Simulation summary

Formula	Symmetry	Functional	Result
trigonal Co₂YP₂	P3̄m1	r2SCAN meta-GGA	R(450 nm) 41 %; R(550 nm) 52 %; R(633 nm) 54 %; R(650 nm) 55 %
orthorhombic Ga₂Cd₂PdMgGd₃	Amm2	r2SCAN meta-GGA	plasma energy ħω_p 3.14 eV; root mean square (RMS) electron velocity on the Fermi surface 4.17 ×10⁵ m/s; figure of merit ρ_0λ 22.9 ×10⁻¹⁶ Ω m²; ω_p,min 2.66 eV; maximum plasma frequency 3.74 eV; figure of merit ρλ along the optimal transport axis 15.9 ×10⁻¹⁶ Ω m²
triclinic KPrS₂O₈	P1̄	r2SCAN meta-GGA	hole eff. mass (6° from a) 5.3 m₀; hole mass m_h at 14 degrees from [011̄] 48 m₀
monoclinic Cr₂MnSe₆	C2/m	r2SCAN+rVV10	C44 25.2 GPa; C55 16.9 GPa; C66 23.5 GPa; C15 4.5 GPa; C25 5.6 GPa; C35 14.9 GPa
Rb3Bi2Br9	P21/c	r2SCAN+rVV10	closest Bi–Br contact distance 2.74 angstrom; closest Rb–Br contact distance 3.42 angstrom
tetragonal RhBa₂O₄	I4/mmm	r2SCAN meta-GGA	volume-normalized absorption cross section of a small nanosphere in water (400–700 nm) 14 μm²/μm³; volume-normalized absorption cross section of a small nanosphere in water (700–1350 nm) 12 μm²/μm³
Gd2CrN2H2	I4/mmm	r2SCAN meta-GGA	formation energy per atom -1.13 eV atom⁻¹
orthorhombic Ag₄SrSi₂	Cmmm	r2SCAN meta-GGA	Sr-4d N(E_F) per eV per Sr atom 0.39; Ag-4d N(E_F) per eV per Ag atom 0.057; Si-3p N(E_F) per eV per Si atom 0.45